compound, space group, method, result
triclinic C11H16Cl2CuN4, P-1, r2SCAN+rVV10, first-order pressure coefficient of the electronic gap -11.8 meV/GPa; calculated hydrostatic deformation potential of the gap (dE_g/dlnV) 0.22 eV; calculated logarithmic volume derivative of the minimum direct bandgap 0.29 eV; hydrostatic bulk modulus 18.3 GPa
monoclinic NpAuNa2O6, C2/m, hybrid DFT (HSE06), calculated electronic band gap 2.0 eV
rhombohedral Sc8CTe3S3, R-3m, DFT (r2SCAN), density of electronic states at εF 0.47 per eV per atom
PbPuCl6, R-3, r2SCAN+rVV10, net spin moment 0.5 μB per atom
rhombohedral PdZnF6, R-3, DFT (r2SCAN), compression modulus 42 GPa
hexagonal MoWTe2S2, P-6m2, r2SCAN+rVV10, interband threshold energy Eib 1.08 eV; fraction of incident sunlight absorbed by an opaque specimen 60 %; luminous transmittance T_lum for a 10 nm thin film 34 %; width of the energy range where the principal components of Re ε differ in sign 0.00 eV; avg. Im ε_inter for λ from 800 to 2500 nm 2.3
orthorhombic Al2GdCeO6, Imm2, hybrid DFT (HSE06), calculated electronic band gap 3.3 eV
monoclinic SnLa6P2Te3, C2/m, r2SCAN+rVV10, calculated band gap in the presence of spin-orbit coupling 0.00 eV